{"compound": "TiN(111), with a full layer of O in the places of the next N, and H on one O in three", "system": "reacted NEt3 (turned into C6H16N (with H from the slab, with no bond to the surface)), coverage 1.08 per nm²", "method": "r²SCAN on r²SCAN+rVV10 geometries", "remark": "an idealized termination; other products may be lower", "work function with the adsorbate [eV]": 1.98}
{"compound": "clean Rh(111) surface", "system": "adsorbed atomic N, adsorbate coverage of 1.01 per nm²", "method": "r²SCAN on r²SCAN+rVV10 geometries", "work function with the adsorbate [eV]": 5.23}
{"compound": "clean Al(111) surface", "system": "adsorbed atomic F, adsorbate coverage of 0.91 per nm²", "method": "r²SCAN on r²SCAN+rVV10 geometries", "work function with the adsorbate [eV]": 4.52}
{"compound": "pristine NiSi(010) in the Pnma setting with b as the smallest lattice parameter", "system": "intact adsorbed hexafluorobutadiene, adsorbate coverage of 0.89 per nm²", "method": "r²SCAN on r²SCAN+rVV10 geometries", "remark": "the thin slab distorts; the surface is metastable, as it has a lower form; at best metastable, as a reacted form is lower", "work function with the adsorbate [eV]": 5.33}
{"compound": "clean W(110) surface", "system": "reacted SiHCl3 (split into Cl2HSi (on W) and Cl (on W)), adsorbate coverage of 0.88 per nm²", "method": "r²SCAN on r²SCAN+rVV10 geometries", "remark": "other products may be lower", "work function with the adsorbate [eV]": 5.00}
{"compound": "bare Mo(110)", "system": "adsorbed product of the step SiMe3(NMe2) → SiMe3* + NMe2*, coverage 0.89 per nm²", "method": "r²SCAN on r²SCAN+rVV10 geometries", "remark": "the product may have lower forms", "work function with the adsorbate [eV]": 3.56}
{"compound": "clean Si-Co-Si trilayer-terminated CoSi2(111)", "system": "adsorbed atomic F, adsorbate coverage of 0.91 per nm²", "method": "r²SCAN on r²SCAN+rVV10 geometries", "work function with the adsorbate [eV]": 5.43}
{"compound": "(2×2) phase of fcc-site O on Ir(111) at 1/4 ML coverage", "system": "reacted HI (split into I (on Ir) and H (on O)), adsorbate coverage of 0.98 per nm²", "method": "r²SCAN on r²SCAN+rVV10 geometries", "remark": "other products may be lower", "work function with the adsorbate [eV]": 5.18}
{"compound": "distorted, bare (100) slab of cubic TaN", "system": "intact adsorbed MoO2Cl2, adsorbate coverage of 0.65 per nm²", "method": "r²SCAN on r²SCAN+rVV10 geometries", "remark": "the thin slab distorts; the surface is metastable, as it has a lower form", "work function with the adsorbate [eV]": 4.02}
{"compound": "Ru(0001)-(2×2) with 0.25 ML of O in hcp sites", "system": "adsorbed atomic N, adsorbate coverage of 0.99 per nm²", "method": "r²SCAN on r²SCAN+rVV10 geometries", "work function with the adsorbate [eV]": 5.41}
{"compound": "clean Cu(111) surface", "system": "intact adsorbed Hf(OMe)4, adsorbate coverage of 1.14 per nm²", "method": "r²SCAN on r²SCAN+rVV10 geometries", "work function with the adsorbate [eV]": 4.16}
{"compound": "clean Co(0001) surface", "system": "reacted AlMe3 (split into CH3Al (on Co) and 2 × CH3 (on Co)), adsorbate coverage of 1.19 per nm²", "method": "r²SCAN on r²SCAN+rVV10 geometries", "remark": "other products may be lower", "work function with the adsorbate [eV]": 4.02}
{"compound": "bare RuAl(110)", "system": "intact adsorbed BCl3, coverage 1.00 per nm²", "method": "r²SCAN on r²SCAN+rVV10 geometries", "remark": "at best metastable, as a reacted form is lower", "work function with the adsorbate [eV]": 4.13}
{"compound": "bare NiAl(110)", "system": "reacted CF (split into C (on Al and Ni) and F (on Al)), coverage 1.08 per nm²", "method": "r²SCAN on r²SCAN+rVV10 geometries", "remark": "other products may be lower", "work function with the adsorbate [eV]": 5.37}